Computed values

With LAK on r²SCAN geometries, we obtain for an O atom (bonded to 1 In, 1 Ga and 1 Zn; 2.82 Å from the defect) at an O vacancy (charge 0; the missing O was bonded to 2 In and 1 Zn; nearest metals In at 1.8 Å, In at 1.8 Å, Zn at 2.9 Å, Zn at 3.4 Å and Ga at 3.6 Å) in amorphous-phase InGaZnO<sub>4</sub> (remark: such values missed their lab check; a learned potential made the glass) a nuclear quadrupole coupling constant C_Q of ¹⁷O of 3.69 MHz.